Calculated properties

r²SCAN+rVV10 predicts that CsPb₃Sn₂ (P-3m1, No. 164) has a magnetic moment per atom of 0.00 Bohr magnetons per atom.
r²SCAN gives B₃C₃LiZn (C2/m, No. 12) a magnetic moment per atom of 0.00 Bohr magnetons per atom.
r²SCAN+D4 predicts that BrF₈N (Cm, No. 8) has a magnetic moment per atom of 0.00 Bohr magnetons per atom.
r²SCAN+rVV10 predicts that BiSnTe₂ (R-3m, No. 166) has a magnetic moment per atom of 0.00 Bohr magnetons per atom.
r²SCAN+D4 predicts that YAsPoTe3 (P4mm) has a magnetic moment per atom of 0.00 Bohr magnetons per atom.
r²SCAN predicts that Cl₆DyIn₂Li (R3, No. 146) (remark: 4f moments left out) has a magnetic moment per atom of 0.00 Bohr magnetons per atom.
rev-vdW-DF2 gives NaP₂RbZn₂ (Pmma, No. 51) a magnetic moment per atom of 0.00 Bohr magnetons per atom.
r²SCAN gives Lu₂S₄Zr (Cmmm, No. 65) a magnetic moment per atom of 0.00 Bohr magnetons per atom.
r²SCAN predicts that Ga₄O₇Sr (C2/c, No. 15) has a magnetic moment per atom of 0.00 Bohr magnetons per atom.
r²SCAN predicts that F₃KSr (R3c, No. 161) has a magnetic moment per atom of 0.00 Bohr magnetons per atom.
r²SCAN gives As₂KLiZn₂ (P-3m1, No. 164) a magnetic moment per atom of 0.00 Bohr magnetons per atom.
r²SCAN gives CaLi₂Mg₃ (P6/mmm, No. 191) a magnetic moment per atom of 0.00 Bohr magnetons per atom.
r²SCAN+rVV10 predicts that Al₄GaSb₅ (Imm2, No. 44) has a magnetic moment per atom of 0.00 Bohr magnetons per atom.
r²SCANh gives KO₂Rh (R-3m, No. 166) a magnetic moment per atom of 0.00 Bohr magnetons per atom.
r²SCAN gives LuAlB4 (Pbam) a magnetic moment per atom of 0.00 Bohr magnetons per atom.
r²SCAN predicts that CaO₃P (C2/m, No. 12) has a magnetic moment per atom of 0.00 Bohr magnetons per atom.